First-principles data

DFT-PBE run on orthorhombic Au1 Pd1 Sn8 (C222, orthorhombic), -3% biaxial strain in the (100) plane finished: volume = 24.8 Å3/atom
PW91 run on rhombohedral Au3 Ba2 O8 Sb3 (R32, rhombohedral), at 2.5 GPa finished: volume = 16.3 Å3/atom